{"formula": "Li₅Cu₄P₆", "sg": "Immm", "xc": "r2SCAN meta-GGA", "bulk elastic modulus [GPa]": 75}
{"formula": "GeSiSe₃", "sg": "C2/m", "xc": "r2SCAN+D4", "bulk elastic modulus [GPa]": 24}
{"formula": "Ir₂BeSi", "sg": "Fm3̄m", "xc": "r2SCAN meta-GGA", "bulk elastic modulus [GPa]": 296}
{"formula": "K₃BiO₄", "sg": "P1̄", "xc": "r2SCAN meta-GGA", "bulk elastic modulus [GPa]": 38}
{"formula": "Heusler Rh₂MnGe", "xc": "r2SCAN meta-GGA", "bulk elastic modulus [GPa]": 208}
{"formula": "Ca2Ge7O16", "sg": "P-4b2", "xc": "r2SCAN meta-GGA", "bulk elastic modulus [GPa]": 124}
{"formula": "KScSe₂", "sg": "R3̄m", "xc": "r2SCAN meta-GGA", "bulk elastic modulus [GPa]": 45}
{"formula": "Sn₁₅ReTe₁₆", "sg": "R3m", "xc": "r2SCAN+rVV10", "bulk elastic modulus [GPa]": 39}